Crystal & Space group & System & Method & Result \\
\hline
NbTaN2 & P-6 & in the TaWN2 lattice & LDA & density of electronic states g(E) within roughly 0.4 eV on either side of the Fermi level 0.165 states/eV per atom \\
HfZrTi2Nb2N6 & Amm2 & - & r2SCAN & density of electronic states g(E) within roughly 0.4 eV on either side of the Fermi level 0.401 states/eV per atom; highest Γ-point phonon frequency of the simulation cell 641.2 1/cm \\